Calculated properties

1. TiNb5Co16Al2 (space group Fmmm): PBEsol mixing energy relative to Ti3Co8Al and Nb3Co8Al in the Pmmm structure 0.247 meV atom⁻¹
2. TiNb2Co8Al (space group Fmm2): PBEsol mixing energy relative to Ti3Co8Al and Nb3Co8Al in the Pmmm structure -1.524 meV atom⁻¹